cluster of 4 Mo atoms on a MoS2 monolayer, minimum-energy configuration found, non-reacted with the surface; r2SCAN+rVV10 (remark: this method missed its lab check; rests on an intact structure that is metastable against reacting with the surface); binding energy per atom relative to isolated adatoms (positive = bound): 1.82 eV; binding energy of one atom to the rest of the adsorbed cluster, relative to an isolated adatom (positive if bound): 3.04 eV; formation energy per atom with respect to bulk metal: 3.01 eV; E_b/n relative to isolated gas-phase atoms (positive = bound): 2.97 eV; fragmentation energy into adsorbed clusters of 2 and 2 atoms: 3.65 eV
Au 6-atom cluster supported on TiN(111) with a complete NH layer occupying the next layer of N sites, minimum-energy configuration found, non-reacted with the surface; RPBE (remark: the same calculation in r2SCAN+rVV10 missed its lab check; a larger cell may hold a lower, longer shape; an idealized termination); binding energy per atom relative to isolated adatoms (positive = bound): 0.61 eV; binding energy of one atom to the rest of the adsorbed cluster, relative to an isolated adatom (positive if bound): 1.05 eV; formation energy per atom with respect to bulk metal: 0.72 eV; E_b/n relative to isolated gas-phase atoms (positive = bound): 1.74 eV; fragmentation energy into adsorbed clusters of 4 and 2 atoms: 1.53 eV; fragmentation energy into adsorbed clusters of 3 and 3 atoms: 0.69 eV
Mo4 cluster on Ir(111), minimum-energy configuration found, non-reacted with the surface; RPBE (remark: the same calculation in r2SCAN+rVV10 missed its lab check; rests on an intact structure that is metastable against reacting with the surface); binding energy per atom relative to isolated adatoms (positive = bound): 0.24 eV; binding energy of one atom to the rest of the adsorbed cluster, relative to an isolated adatom (positive if bound): 0.10 eV; formation energy per atom with respect to bulk metal: 0.82 eV; E_b/n relative to isolated gas-phase atoms (positive = bound): 4.83 eV; fragmentation energy into adsorbed clusters of 2 and 2 atoms: 1.24 eV
a 4-atom Ta cluster on bare Si(100), with buckled dimers (p(2×2)), lowest form found, unreacted with the surface; rev-vdW-DF2 (remark: the same calculation in r2SCAN+rVV10 missed its lab check; may include a change of the surface itself; an atom lies within the surface; the flat form isn't level); binding energy per atom relative to isolated adatoms (positive = bound): 0.55 eV
Rh_n (n = 3) on bare rutile-phase TiO2(110), minimum-energy configuration found, non-reacted with the surface; r2SCAN+rVV10 (remark: this method missed its lab check; depends on the slab's thickness); binding energy per atom relative to isolated adatoms (positive = bound): 0.82 eV; binding energy of one atom to the rest of the adsorbed cluster, relative to an isolated adatom (positive if bound): 1.20 eV; formation energy per atom with respect to bulk metal: 2.32 eV; E_b/n relative to isolated gas-phase atoms (positive = bound): 3.47 eV
In3 cluster on Ta(110), minimum-energy configuration found, non-reacted with the surface; PBEsol (remark: the same calculation in r2SCAN+rVV10 missed its lab check); binding energy per atom relative to isolated adatoms (positive = bound): 0.22 eV; binding energy of one atom to the rest of the adsorbed cluster, relative to an isolated adatom (positive if bound): 0.42 eV; E_b/n relative to isolated gas-phase atoms (positive = bound): 3.31 eV
4 Sn atoms clustered on an α-cristobalite SiO2(101) surface having 4.9 single surface hydroxyls (one OH per Si) per nm², minimum-energy configuration found, non-reacted with the surface; r2SCAN+rVV10 (remark: this method missed its lab check); binding energy per atom relative to isolated adatoms (positive = bound): 1.72 eV; E_b/n relative to isolated gas-phase atoms (positive = bound): 2.49 eV; fragmentation energy into adsorbed clusters of 2 and 2 atoms: 3.59 eV
a 2-atom Re cluster on monolayer WSe2, lowest form found, unreacted with the surface; r2SCAN+rVV10 (remark: this method missed its lab check; rests on an intact structure that is metastable against reacting with the surface); binding energy per atom relative to isolated adatoms (positive = bound): 1.84 eV; binding energy of one atom to the rest of the adsorbed cluster, relative to an isolated adatom (positive if bound): 3.68 eV; formation energy per atom with respect to bulk metal: 5.33 eV; E_b/n relative to isolated gas-phase atoms (positive = bound): 2.63 eV
Rh_6 cluster on graphene, minimum-energy configuration found, non-reacted with the surface; r2SCAN+rVV10 (remark: this method missed its lab check); binding energy per atom relative to isolated adatoms (positive = bound): 1.86 eV; binding energy of one atom to the rest of the adsorbed cluster, relative to an isolated adatom (positive if bound): 2.79 eV; formation energy per atom with respect to bulk metal: 2.53 eV; E_b/n relative to isolated gas-phase atoms (positive = bound): 3.26 eV; fragmentation energy into adsorbed clusters of 4 and 2 atoms: 3.68 eV; fragmentation energy into adsorbed clusters of 3 and 3 atoms: 4.45 eV
cluster of 5 W atoms on a WS2 monolayer, minimum-energy configuration found, non-reacted with the surface; rev-vdW-DF2 (remark: the same calculation in r2SCAN+rVV10 missed its lab check; rests on an intact structure that is metastable against reacting with the surface); binding energy per atom relative to isolated adatoms (positive = bound): 3.65 eV; binding energy of one atom to the rest of the adsorbed cluster, relative to an isolated adatom (positive if bound): 4.37 eV; formation energy per atom with respect to bulk metal: 3.45 eV; E_b/n relative to isolated gas-phase atoms (positive = bound): 5.28 eV
a 4-atom Mo cluster on θ-TaN(0001), with a full layer of NH in the places of the next N, lowest form found, unreacted with the surface; PBEsol (remark: the same calculation in r2SCAN+rVV10 missed its lab check; rests on an intact structure that is metastable against reacting with the surface; an idealized termination); binding energy per atom relative to isolated adatoms (positive = bound): 0.96 eV; binding energy of one atom to the rest of the adsorbed cluster, relative to an isolated adatom (positive if bound): 1.63 eV; formation energy per atom with respect to bulk metal: 2.46 eV; E_b/n relative to isolated gas-phase atoms (positive = bound): 4.66 eV; fragmentation energy into adsorbed clusters of 2 and 2 atoms: 2.91 eV
supported Ni_3 cluster on 1L SnS2 (1T polytype), putative global minimum, including any reaction with the surface; PBEsol (remark: the same calculation in r2SCAN+rVV10 missed its lab check; an atom lies within the surface; it reacts with the surface, and a lower structure may well be missing); binding energy per atom relative to isolated adatoms (positive = bound): 0.00 eV; formation energy per atom with respect to bulk metal: 0.22 eV; E_b/n relative to isolated gas-phase atoms (positive = bound): 5.24 eV
Au_2 on clean TiC(100), minimum-energy configuration found, non-reacted with the surface; RPBE (remark: the same calculation in r2SCAN+rVV10 missed its lab check); binding energy per atom relative to isolated adatoms (positive = bound): 0.45 eV; binding energy of one atom to the rest of the adsorbed cluster, relative to an isolated adatom (positive if bound): 0.90 eV; formation energy per atom with respect to bulk metal: 0.48 eV; E_b/n relative to isolated gas-phase atoms (positive = bound): 1.97 eV
6-atom copper cluster supported on hydroxylated α-Al2O3(0001) bearing 15.3 bridging OH per square nanometre, minimum-energy configuration found, non-reacted with the surface; PBEsol (remark: the same calculation in r2SCAN+rVV10 missed its lab check); binding energy per atom relative to isolated adatoms (positive = bound): 1.58 eV; binding energy of one atom to the rest of the adsorbed cluster, relative to an isolated adatom (positive if bound): 2.55 eV; formation energy per atom with respect to bulk metal: 1.56 eV; E_b/n relative to isolated gas-phase atoms (positive = bound): 2.52 eV; fragmentation energy into adsorbed clusters of 4 and 2 atoms: 2.24 eV; fragmentation energy into adsorbed clusters of 3 and 3 atoms: 3.27 eV
Cu_2 on H-terminated Ge(100)-(2×1), one H per dimer atom, minimum-energy configuration found, non-reacted with the surface; rev-vdW-DF2 (remark: the same calculation in r2SCAN+rVV10 missed its lab check; an atom lies within the surface; includes the cost of raising sunken adatoms to the surface; rests on an intact structure that is metastable against reacting with the surface); binding energy per atom relative to isolated adatoms (positive = bound): 0.42 eV; binding energy of one atom to the rest of the adsorbed cluster, relative to an isolated adatom (positive if bound): 0.84 eV
Cu_4 adsorbed on pristine β-Mo2N(001), minimum-energy configuration found, non-reacted with the surface; PBEsol (remark: the same calculation in r2SCAN+rVV10 missed its lab check); binding energy per atom relative to isolated adatoms (positive = bound): 0.05 eV; binding energy of one atom to the rest of the adsorbed cluster, relative to an isolated adatom (positive if bound): 0.22 eV; formation energy per atom with respect to bulk metal: 0.40 eV; E_b/n relative to isolated gas-phase atoms (positive = bound): 3.68 eV; fragmentation energy into adsorbed clusters of 2 and 2 atoms: 1.26 eV
Ir_3 cluster on the clean W-terminated WC(0001) surface, minimum-energy configuration found, non-reacted with the surface; r2SCAN+rVV10 (remark: this method missed its lab check); binding energy per atom relative to isolated adatoms (positive = bound): 0.22 eV; binding energy of one atom to the rest of the adsorbed cluster, relative to an isolated adatom (positive if bound): 0.64 eV; formation energy per atom with respect to bulk metal: 0.02 eV; E_b/n relative to isolated gas-phase atoms (positive = bound): 7.56 eV
Cu3 cluster on Pt(111), minimum-energy configuration found, non-reacted with the surface; PBEsol (remark: the same calculation in r2SCAN+rVV10 missed its lab check); binding energy per atom relative to isolated adatoms (positive = bound): 0.18 eV; binding energy of one atom to the rest of the adsorbed cluster, relative to an isolated adatom (positive if bound): 0.42 eV; formation energy per atom with respect to bulk metal: 0.29 eV; E_b/n relative to isolated gas-phase atoms (positive = bound): 3.78 eV
Ru_6 on clean AlN(10-10), minimum-energy configuration found, non-reacted with the surface; PBEsol (remark: the same calculation in r2SCAN+rVV10 missed its lab check; a larger cell may hold a lower, longer shape; the flat form isn't level); binding energy per atom relative to isolated adatoms (positive = bound): 1.75 eV; binding energy of one atom to the rest of the adsorbed cluster, relative to an isolated adatom (positive if bound): 2.78 eV; formation energy per atom with respect to bulk metal: 2.03 eV; E_b/n relative to isolated gas-phase atoms (positive = bound): 5.74 eV; fragmentation energy into adsorbed clusters of 4 and 2 atoms: 3.42 eV; fragmentation energy into adsorbed clusters of 3 and 3 atoms: 5.15 eV
Rh_5 on clean MgO(100), minimum-energy configuration found, non-reacted with the surface; PBEsol (remark: the same calculation in r2SCAN+rVV10 missed its lab check); binding energy per atom relative to isolated adatoms (positive = bound): 2.24 eV; binding energy of one atom to the rest of the adsorbed cluster, relative to an isolated adatom (positive if bound): 3.71 eV; formation energy per atom with respect to bulk metal: 2.46 eV; E_b/n relative to isolated gas-phase atoms (positive = bound): 4.21 eV; fragmentation energy into adsorbed clusters of 3 and 2 atoms: 4.52 eV
supported Ni_2 cluster on 1L HfS2 (1T polytype), minimum-energy configuration found, non-reacted with the surface; PBEsol (remark: the same calculation in r2SCAN+rVV10 missed its lab check; a cluster changed between flat and heaped in this method); binding energy per atom relative to isolated adatoms (positive = bound): -0.46 eV; binding energy of one atom to the rest of the adsorbed cluster, relative to an isolated adatom (positive if bound): -0.91 eV; formation energy per atom with respect to bulk metal: 0.67 eV; E_b/n relative to isolated gas-phase atoms (positive = bound): 4.79 eV
adsorbed Ag6 cluster on fully H-capped 4H-SiC(0001) (one Si–H bond per top-layer Si), minimum-energy configuration found, non-reacted with the surface; r2SCAN+rVV10 (remark: this method missed its lab check; a larger cell may hold a lower, longer shape); binding energy per atom relative to isolated adatoms (positive = bound): 1.38 eV; binding energy of one atom to the rest of the adsorbed cluster, relative to an isolated adatom (positive if bound): 2.26 eV; formation energy per atom with respect to bulk metal: 1.42 eV; E_b/n relative to isolated gas-phase atoms (positive = bound): 1.75 eV; fragmentation energy into adsorbed clusters of 4 and 2 atoms: 2.10 eV; fragmentation energy into adsorbed clusters of 3 and 3 atoms: 2.88 eV
4-atom Cu cluster on hydroxylated monoclinic HfO2(-111), with 2.3 terminal OH and 2.3 bridging OH per nm², minimum-energy configuration found, non-reacted with the surface; rev-vdW-DF2 (remark: the same calculation in r2SCAN+rVV10 missed its lab check); binding energy per atom relative to isolated adatoms (positive = bound): 1.29 eV; binding energy of one atom to the rest of the adsorbed cluster, relative to an isolated adatom (positive if bound): 2.19 eV; formation energy per atom with respect to bulk metal: 1.24 eV; E_b/n relative to isolated gas-phase atoms (positive = bound): 2.36 eV; fragmentation energy into adsorbed clusters of 2 and 2 atoms: 0.83 eV
W5 cluster on Ru(0001), minimum-energy configuration found, non-reacted with the surface; r2SCAN+rVV10 (remark: this method missed its lab check); binding energy per atom relative to isolated adatoms (positive = bound): 0.09 eV; binding energy of one atom to the rest of the adsorbed cluster, relative to an isolated adatom (positive if bound): 0.49 eV; formation energy per atom with respect to bulk metal: 1.42 eV; E_b/n relative to isolated gas-phase atoms (positive = bound): 6.93 eV; fragmentation energy into adsorbed clusters of 3 and 2 atoms: 0.79 eV